DFT results

The point defect In$_\text{Al}$ in Al$_2$CuMo in P4/mmm (12.5% In-doped) was studied in r²SCAN, where its a-axis length equals 4.029 Å, its c-axis lattice parameter equals 3.542 Å, its mean distance between the dopant and its 12 nearest neighbours equals 2.785 Å and its relative variation of the volume per atom equals 2.984 %.

The (001) surface of Pt4Ag in C2/m (17.9 Å film) was studied in LDA, where its mean density of states in a window of roughly ±0.2 eV centred on E$_F$ equals 1.510 states/eV per atom.

O substituting for N (site 3 of 3) in In3Ga2N5 in Imm2 (1 in 15) was studied in PBEsol, where its calculated E$_{gap}$ (HOMO-LUMO) equals 0.000 eV.

Within PBEsol, the CoRuSc$_2$ (110) surface in P4/mmm (4.4 Å thick) is found to have a mean density of states in a window of roughly ±0.2 eV centred on E$_F$ of 1.225 states/eV per atom, a spin polarization near the Fermi level of -45.92 % and a maximum local spin moment of 0.953 μB.

AgAuNi$_2$Sn$_4$ in C2/m was studied in BEEF-vdW, where its mean density of states in a window of roughly ±0.2 eV centred on E$_F$ equals 0.442 states/eV per atom.

Within PBEsol, the neutral point defect Va$_\text{S}$ (next to 1 Ni) in a sheet of NiS$_6$Ta$_2$ (27-atom simulation cell, with respect to the elemental phases) is found to have a ΔE$_f$ of 2.47 eV.

Within r²SCAN, the FSeZn (100) surface in C2 (6.8 Å thick) is found to have a surface energy per unit area of 0.18 J/m2.

Within r²SCAN, the neutral point defect Va$_\text{V}$ in OsV in Pm-3m (32 atoms per supercell) is found to have a mean density of states in a window of roughly ±0.4 eV centred on E$_F$ of 1.012 states/eV per atom.

the Mo$_5$W$_4$Zr (110) surface in P4/mmm (6.7 Å thick) was studied in HSE06 (remark: doubtful), where its mean density of states in a window of roughly ±0.2 eV centred on E$_F$ equals 0.756 states/eV per atom.

Sb substituting for Si in Ag2ZnSiTe4 in I-4 (12.5% Sb) was studied in PBEsol (remark: doubtful), where its cell spin magnetic moment equals 0.235 μB and its maximum local spin moment equals 0.023 μB.

Within r²SCAN, the CuRu$_2$Sc$_3$ (110) surface in P4/mmm (6.8 Å thick) is found to have a surface energy per unit area of 1.93 J/m2.

Within PBEsol, a slab model of the (10-10) surface of Ca$_3$Ga$_3$Ge$_2$Mn (~12 Å thick, indexed on the ordered crystal's axes, outermost Ca replaced by Y) is found to have a magnetic moment per atom of 0.38 Bohr magnetons per atom.